formula, symmetry, functional, remark, ΔE_f [eV/atom]
Al4NAs2P, P3m1, revTPSS, doubtful: it includes the strain energy of another functional's geometry, -0.45